Computed values

LiMnPtSn (F-43m) / DFT-r2SCAN / mass density: 9.79 g/cm^3 / energy relative to the most stable decomposition products: -42 meV per atom / cohesive energy: 4.06 eV/atom / density of states at the Fermi level: 0.24 per eV per atom
Mn₂VI₆ (Pnnm) / DFT-HSE06 / volume: 34 Å³/atom
AsF (P1) / r2SCAN+rVV10 / mass density: 4.07 g/cm^3 / energy relative to the most stable decomposition products: 20 meV per atom / cohesive energy: 3.48 eV/atom
LiYV2O6 (P42/nmc) / DFT-r2SCAN (remark: the magnetic order is undecided) / total magnetic moment per atom: 0.2 Bohr magnetons per atom
Co₃SnSi (Pmc2₁) / DFT-r2SCAN (remark: the magnetic order is undecided) / total magnetic moment per atom: 0.6 Bohr magnetons per atom
Li₂Mg₂Rh₂B (I4/mmm) / DFT-r2SCAN / ΔHf: -0.4 eV/atom
Co₅Si₃ (P6₃/mcm) / DFT-r2SCAN / volume: 11 Å³/atom
Sn₂O (P4/nmm) / r2SCAN+rVV10 / calculated energy gap: 0.0 eV